{"formula": "CaGa2Ge2As2", "sg": "R-3m", "xc": "r2SCAN+rVV10", "compression modulus [GPa]": 67}
{"formula": "LaGaC3", "sg": "P6/mmm", "xc": "r²SCAN", "compression modulus [GPa]": 132}
{"formula": "Be6SiO8", "sg": "Pmn21", "xc": "r²SCAN", "shear modulus G [GPa]": 130, "elastic modulus (E) [GPa]": 314}
{"formula": "PbSe4", "sg": "P1", "xc": "HSE06", "calculated electronic band gap [eV]": 1.57}
{"formula": "TiO2", "sg": "P-3m1", "lab value": "TiO2 (anatase, I41/amd): smallest direct gap = 3.5 eV; TiO2 (rutile, P42/mnm): density = 4.25 g/cm³", "xc": "B3LYP", "calculated direct band gap [eV]": 4.75, "ρ [g/cm^3]": 2.10}
{"formula": "GdFePd6", "sg": "Fm-3m", "xc": "r²SCAN", "maximum magnetic moment on an individual atom [μ_B]": 7.03, "saturation magnetization [T]": 0.26, "magnitude of the spin polarisation P at the Fermi energy [%]": 37, "lowest energy among non-FM spin configurations, referenced to FM [meV per magnetic atom]": -29}
{"formula": "BeGa4S7", "sg": "Imm2", "xc": "r²SCAN", "ΔE_f [eV/atom]": -0.86}
{"formula": "WC-type ZrS", "sg": "P-6m2", "case": "(10-10) surface", "xc": "r2SCAN+rVV10", "surface energy per unit area [J/m2]": 1.86}
{"formula": "ZnInGaAsPS", "sg": "Cm", "xc": "r²SCAN", "ρ [g/cm^3]": 4.74, "ΔE vs. competing phases [meV/atom]": 79, "cohesive energy [eV/atom]": 3.21}
{"formula": "Hg2Zn", "sg": "I4/mmm", "xc": "r²SCAN", "shear modulus G [GPa]": 9.5, "elastic modulus (E) [GPa]": 26.7}
{"formula": "alpha-Y2Si2O7", "sg": "P-1", "lab value": "density = 4.18 g/cm³ (α, theoretical (X-ray) density)", "xc": "r²SCAN", "ρ [g/cm^3]": 4.37, "ΔE vs. competing phases [meV/atom]": 7, "cohesive energy [eV/atom]": 6.90}
{"formula": "Ba4Rh6O19", "sg": "I23", "case": "wavelength: 633, thickness: 10", "xc": "r²SCAN", "b*": 3, "CIELAB chroma C*_ab": 4, "planar-surface α_s [%]": 68, "luminous transmittance in daylight (10 nm film) [%]": 69, "spectral width of the hyperbolic region [eV]": 0.00, "reflectivity difference ΔR between polarisations at λ = 633 nm [points]": 0}
{"formula": "ThSn6Ru4Te6", "sg": "R-3", "xc": "PBEsol", "ΔE_f [eV/atom]": -0.38}
{"formula": "Ti4SiC3", "sg": "P63/mmc", "xc": "PBEsol", "electron-phonon-coupling-weighted log-average phonon energy [meV]": 34.1, "λ_L (clean limit) [nm]": 62, "ξ_clean [nm]": 1019, "electron–phonon coupling constant times mean square phonon energy [meV²]": 729}
{"formula": "Ba4Al6O13", "sg": "P63mc", "xc": "an optimally tuned hybrid with spin-orbit coupling", "calculated electronic band gap [eV]": 3.26}
{"formula": "MnAl2CrN4", "sg": "I-4", "xc": "r²SCAN", "ρ [g/cm^3]": 4.11, "ΔE vs. competing phases [meV/atom]": 182, "cohesive energy [eV/atom]": 5.13}